a (112̄0)-oriented Al₂GaRh surface in P6₃/mmc was studied in r2SCAN meta-GGA, where its specific surface energy equals 1.06 J m⁻². Within r2SCAN meta-GGA, the (010) surface of HfMo2O6 in P21/c is found to have a specific surface energy of 1.55 J m⁻². Within DFT (PBEsol), the (001) surface of LiRuAl2 in P4/mmm is found to have a specific surface energy of 1.02 J m⁻². a (001)-oriented Ga₁₆Y₇Sb surface in Cm was studied in r2SCAN meta-GGA, where its specific surface energy equals 1.10 J m⁻². a (113̄)-oriented VNb₃Ta₂Cu₇O₁₈ surface in C2/m was studied in r2SCAN meta-GGA, where its specific surface energy equals 0.72 J m⁻². a (130)-oriented Sr₅GeTe₃ surface in Cmcm was studied in r²SCAN+rVV10, where its specific surface energy equals 0.51 J m⁻². Within r2SCAN meta-GGA, a (301)-oriented Al₂ScLi₃C₃ surface in Imm2 (remark: may be polar) is found to have a specific surface energy of 1.52 J m⁻². a (001)-oriented Al₂In₂PtPd₇ surface in Pm was studied in r²SCAN+rVV10, where its specific surface energy equals 1.71 J m⁻².